Simulation summary

formula	symmetry	method	remark	result
HgRbSeBr	C2221, orthorhombic	r2SCAN+rVV10	or more	largest principal effective mass of holes 50 m0
rock-salt MnS	-	r2SCAN+rVV10	-	largest principal effective mass of holes 0.43 m0; VB1–VB2 splitting at the VBM 0.00 eV; minimum CB to CB+1 separation ΔE_min around the CBM 0.90 eV; minimum splitting between the top two valence bands near the VBM 0.00 eV
InBr	Fm-3m, cubic	r2SCAN+rVV10	-	largest principal effective mass of holes 0.29 m0; VB1–VB2 splitting at the VBM 2.90 eV; minimum CB to CB+1 separation ΔE_min around the CBM 2.00 eV; minimum splitting between the top two valence bands near the VBM 2.80 eV; max(⟨m_e*⟩, ⟨m_h*⟩) 0.29 m0
Sr3BO3P	P63/mmc, hexagonal	DFT (r2SCAN)	-	largest principal effective mass of holes 12.13 m0; VB1–VB2 splitting at the VBM 0.65 eV; minimum same-k energy spacing from the lowest conduction band to the next near the conduction band minimum 0.21 eV; minimum splitting between the top two valence bands near the VBM 0.17 eV
CsSn2I4Br	I4/mcm	r2SCAN+rVV10	-	largest principal effective mass of holes 3.75 m0; VB1–VB2 splitting at the VBM 0.17 eV; minimum CB to CB+1 separation ΔE_min around the CBM 0.30 eV; minimum splitting between the top two valence bands near the VBM 0.00 eV
HfPbO3	Ima2, orthorhombic	DFT (r2SCAN)	-	largest principal effective mass of holes 1.64 m0; VB1–VB2 splitting at the VBM 0.56 eV; minimum CB to CB+1 separation ΔE_min around the CBM 1.37 eV; minimum splitting between the top two valence bands near the VBM 0.44 eV; splitting between the spin-up and spin-down conduction band minima 0.00 eV; abs(E_v↑ − E_v↓) 0.00 eV
scheelite-type HfSiO4	I41/a, tetragonal	DFT (r2SCAN)	-	largest principal effective mass of holes 9.17 m0; VB1–VB2 splitting at the VBM 0.00 eV; minimum CB to CB+1 separation ΔE_min around the CBM 0.00 eV; minimum splitting between the top two valence bands near the VBM 0.00 eV; splitting between the spin-up and spin-down conduction band minima 0.00 eV; abs(E_v↑ − E_v↓) 0.00 eV
AgK2AsCl6	I4/m, tetragonal	r2SCAN+rVV10	-	largest principal effective mass of holes 0.80 m0; VB1–VB2 splitting at the VBM 0.94 eV; minimum CB to CB+1 separation ΔE_min around the CBM 1.46 eV; minimum splitting between the top two valence bands near the VBM 0.83 eV; highest conduction- or valence-band effective mass m* in any direction 0.80 m0; heavier of the conduction- and valence-band DOS masses 1.35 m0
CrSeBr	P42/mmc	DFT (r2SCAN)	-	largest principal effective mass of holes 5.30 m0; VB1–VB2 splitting at the VBM 0.22 eV; minimum CB to CB+1 separation ΔE_min around the CBM 0.11 eV; minimum splitting between the top two valence bands near the VBM 0.05 eV
CrAgGeS4	P2/m, monoclinic	DFT (r2SCAN)	-	largest principal effective mass of holes 1.47 m0; VB1–VB2 splitting at the VBM 0.58 eV; minimum CB to CB+1 separation ΔE_min around the CBM 0.80 eV; minimum splitting between the top two valence bands near the VBM 0.48 eV
Mn4Ca2As3P	P-3m1, trigonal	r2SCAN+rVV10	-	largest principal effective mass of holes 1.36 m0; VB1–VB2 splitting at the VBM 0.00 eV; minimum CB to CB+1 separation ΔE_min around the CBM 0.00 eV; minimum splitting between the top two valence bands near the VBM 0.00 eV; splitting between the spin-up and spin-down conduction band minima 0.00 eV; abs(E_v↑ − E_v↓) 0.00 eV
AgZn2InTe4	Pmn21	r2SCAN+rVV10	-	largest principal effective mass of holes 1.12 m0; VB1–VB2 splitting at the VBM 0.05 eV; minimum CB to CB+1 separation ΔE_min around the CBM 0.36 eV; minimum splitting between the top two valence bands near the VBM 0.00 eV; splitting between the spin-up and spin-down conduction band minima 0.00 eV; abs(E_v↑ − E_v↓) 0.00 eV